First-principles data

Within r²SCAN, C3La2Mo2 (C2/m, no. 12) (biaxially strained by +3% in the (100) plane) (remark: doubtful: the average over energy may be far from the value at the Fermi level itself, and can even change the other way) is found to have a DOS near EF (about ±0.2 eV) of 0.414 states/eV per atom. CoPtTi6 (I4/mmm, no. 139) (biaxially strained by -1% in the (001) plane) was studied in r²SCAN (remark: doubtful: the average over energy may be far from the value at the Fermi level itself, and can even change the other way), where its DOS near EF (about ±0.2 eV) equals 1.136 states/eV per atom. InPd5 (C2/m, no. 12) (at the lattice parameters of Pd5Ag) was studied in r2SCAN+SOC, where its DOS near EF (about ±0.2 eV) equals 0.749 states/eV per atom. Within optPBE-vdW, kravtsovite (Ag2PdS) is found to have a DOS near EF (about ±0.2 eV) of 0.128 states/eV per atom. FeGe2Ti2 (P4/mbm, no. 127) was studied in r²SCAN, where its DOS near EF (about ±0.2 eV) equals 0.475 states/eV per atom, its spin polarization around the Fermi energy equals -2.19 % and its largest atomic spin magnetic moment equals 2.619 μ_B. N4RuTi2V (P-6m2, no. 187) was studied in HSE, where its DOS near EF (about ±0.2 eV) equals 0.215 states/eV per atom. rhombohedral perovskite CuLaO3 (-3% [0001] uniaxial strain, lateral dimensions fixed) was studied in PBEsol+D3(BJ), where its DOS near EF (about ±0.2 eV) equals 0.258 states/eV per atom. Within r²SCAN, Fe2MnNi5 (I4/mmm, no. 139) (biaxially strained by -3% in the (001) plane) is found to have a DOS near EF (about ±0.2 eV) of 0.487 states/eV per atom, a spin polarization around the Fermi energy of -49.05 % and a largest atomic spin magnetic moment of 3.486 μ_B. Within r2SCAN+rVV10+SOC, CrSeS (P3m1) (on the lattice of VSeS) is found to have a DOS near EF (about ±0.2 eV) of 0.499 states/eV per atom, a largest atomic spin magnetic moment of 2.724 μ_B and a magnitude of the largest atomic orbital magnetic moment of 0.021 μ_B. Within rMS-RPBEl, Co4GaMg3 (P4/mmm, no. 123) (at the lattice parameters of Mg3Rh4Ga) (remark: doubtful: the cell isn't fully relaxed) is found to have a DOS near EF (about ±0.2 eV) of 0.801 states/eV per atom, a spin polarization around the Fermi energy of -49.58 % and a largest atomic spin magnetic moment of 1.498 μ_B. Within DFT-LDA, CdGeNSr2 (P21/m, no. 11) ((001) plane strained biaxially by -3%, remaining dimensions unchanged) is found to have a DOS near EF (about ±0.2 eV) of 0.429 states/eV per atom. Within GGA-PBEsol, AsGa2N (R3m, no. 160) (biaxially strained by +0.8% in the (0001) plane) is found to have a DOS near EF (about ±0.2 eV) of 0.129 states/eV per atom, an elastic strain energy of 1.248 meV per atom and a mean in-plane stress (negative in compression) of 1.484 GPa. Au2MnSc (P4/mmm, no. 123) was studied in PBEsol+SOC (remark: not the ground state), where its DOS near EF (about ±0.2 eV) equals 0.866 states/eV per atom, its largest atomic spin magnetic moment equals 3.717 μ_B and its magnitude of the largest atomic orbital magnetic moment equals 0.011 μ_B. AgBr4Cu2 (P-42m, no. 111) (pressure: 1 GPa) was studied in r²SCAN, where its DOS near EF (about ±0.2 eV) equals 0.943 states/eV per atom. CoCuNiW (Pmmm, no. 47) was studied in GGA-PBEsol, where its DOS near EF (about ±0.2 eV) equals 1.639 states/eV per atom, its average Fermi velocity equals 2.093 10⁵ m/s, its polycrystalline shear modulus in the Voigt-Reuss-Hill approximation equals 45.98 GPa, its Young's modulus (Voigt–Reuss–Hill average) equals 130.2 GPa, its isotropic Poisson ratio (VRH) equals 0.415 and its aggregate compressional wave velocity VP equals 4.972 km s⁻¹. Cu4MnSeTe3 (Cm, no. 8) was studied in AM05, where its DOS near EF (about ±0.2 eV) equals 0.374 states/eV per atom, its spin polarization around the Fermi energy equals 56.81 % and its largest atomic spin magnetic moment equals 3.385 μ_B. CaGeIn2 (Fm-3m, no. 225) (at the lattice parameters of Li2CaGe) was studied in vdW-DF-C09, where its DOS near EF (about ±0.2 eV) equals 0.376 states/eV per atom, its average Fermi velocity equals 9.869 10⁵ m/s, its stiffness matrix element C11 equals 118.9 GPa, its stiffness matrix element C12 equals 182.6 GPa and its stiffness matrix element C44 equals 61.45 GPa. CoNi5Si3 (I-4m2, no. 119) was studied in r²SCAN, where its DOS near EF (about ±0.2 eV) equals 0.399 states/eV per atom, its polycrystalline shear modulus in the Voigt-Reuss-Hill approximation equals 69.33 GPa, its Young's modulus (Voigt–Reuss–Hill average) equals 185.4 GPa, its stiffness matrix element C11 equals 295.6 GPa, its stiffness matrix element C12 equals 136.4 GPa and its stiffness matrix element C13 equals 137.4 GPa. Hf5Se4 (I4/m, no. 87) was studied in r2SCAN+SOC (remark: doubtful), where its DOS near EF (about ±0.2 eV) equals 0.396 states/eV per atom. Within DFT-LDA, AgAl2Cu3Ni2 (R3m, no. 160) is found to have a DOS near EF (about ±0.2 eV) of 0.389 states/eV per atom. Within rev-vdW-DF2, rhombohedral Bi (biaxially strained by +1% in the (10-10) plane) is found to have a DOS near EF (about ±0.2 eV) of 0.120 states/eV per atom. Within r²SCAN, AuIn2Pd2 (I4mm, no. 107) (at the lattice parameters of AuCu2In2) is found to have a DOS near EF (about ±0.2 eV) of 0.387 states/eV per atom. GeZn8 (I4/mmm, no. 139) was studied in HSE, where its DOS near EF (about ±0.2 eV) equals 0.255 states/eV per atom. Within WC, Ba2CoNPt (P4/mmm, no. 123) (remark: not the ground state; doubtful) is found to have a DOS near EF (about ±0.2 eV) of 0.459 states/eV per atom. Within HSE, cubic perovskite BaMoO3 (Pm-3m, no. 221) is found to have a DOS near EF (about ±0.2 eV) of 0.302 states/eV per atom, a polycrystalline shear modulus in the Voigt-Reuss-Hill approximation of 107.2 GPa, a Young's modulus (Voigt–Reuss–Hill average) of 273.4 GPa, a stiffness matrix element C11 of 370.8 GPa, a stiffness matrix element C12 of 118.0 GPa and a stiffness matrix element C44 of 96.05 GPa. In the lab, it shows a shear modulus of 94 GPa (cubic perovskite). Within HSE, Ta2WMo5 (I4/mmm) is found to have a DOS near EF (about ±0.2 eV) of 0.372 states/eV per atom. Within DFT-LDA, Al3NiY3Zn2 (P-62m, no. 189) (+2% [0001] uniaxial strain, lateral dimensions fixed) is found to have a DOS near EF (about ±0.2 eV) of 0.729 states/eV per atom. Within r²SCAN, Co2Cu3Zr3 (P-62m, no. 189) is found to have a DOS near EF (about ±0.2 eV) of 0.874 states/eV per atom. AlIn4N4Sb (R3m, no. 160) (biaxially strained by -2% in the (0001) plane) was studied in SOGGA, where its DOS near EF (about ±0.2 eV) equals 0.165 states/eV per atom. Al5Co4Mn (P4/mmm, no. 123) (+1.5% [100] uniaxial strain, lateral dimensions fixed) was studied in GGA-PBEsol, where its DOS near EF (about ±0.2 eV) equals 0.489 states/eV per atom, its spin polarization around the Fermi energy equals -19.93 %, its largest atomic spin magnetic moment equals 1.954 μ_B, its elastic strain energy equals 2.405 meV per atom and its uniaxial stress (tension positive) equals 4.244 GPa. Within r²SCAN, Cr4W5 (I4/mmm, no. 139) is found to have a DOS near EF (about ±0.2 eV) of 0.490 states/eV per atom. AgCu (Pmma, no. 51) was studied in r²SCAN, where its DOS near EF (about ±0.2 eV) equals 0.319 states/eV per atom.